PBEsol against the same mixture relaxed again predicts that Gd₃AlO₆ (Cmc2₁, #36) (compare: mixture) has a ΔE vs. competing-phase mixture (PBEsol) of 24 meV atom⁻¹.

r2SCAN+rVV10 gives the (010) face of Cu₂ZnGeS₄ (Pc, #7) an electron affinity (semilocal DFT) of 4.13 eV and a semilocal IP of 5.28 eV.

r2SCAN meta-GGA gives the (101̄1) face of α-Gd a r2SCAN-calculated adsorption energy E_ads for H₂O of -0.88 eV, a r2SCAN-calculated adsorption energy E_ads for NH₃ of -0.87 eV and an E_ads(H₂O) − E_ads(NH₃) (r2SCAN) of -0.012 eV.

r2SCAN meta-GGA gives the (210) face of rock-salt SnTe (Fm3̄m, #225) a γ_surf of 0.23 J m⁻².

r2SCAN meta-GGA gives the (302) face of CaFe2O4-type SrY₂O₄ a γ_surf of 1.20 J m⁻².

r2SCAN+rVV10 predicts that Li₈As₂Se (R3̄m, #166) has a total magnetic moment per atom of 0.00 μ_B/atom.

r2SCAN meta-GGA predicts that Ni₆AlTe₂ (I4mm, #107) has a formation energy from the elements of -0.26 eV/atom.

r2SCAN+U predicts that Cu₆Mn₉O₂₀ (P1̄, #2) has a total magnetic moment per atom of 0.83 μ_B/atom.

r2SCAN+rVV10 gives Al₂Te₃ (Cc, #9) a rigidity modulus of 19 GPa and an elastic modulus (E) of 48 GPa.

r2SCAN+U+rVV10 gives wolframite-type ZnWO₄ a bulk modulus of 170 GPa. As measured, it has a bulk modulus of 145 GPa (wolframite).

r2SCAN+rVV10 gives Pd₂CuAl₄ (R3̄m, #166) a formation energy from the elements of -0.60 eV/atom.

r2SCAN meta-GGA gives Sc₂ZnN (Cmcm, #63) a rigidity modulus of 57 GPa and an elastic modulus (E) of 147 GPa.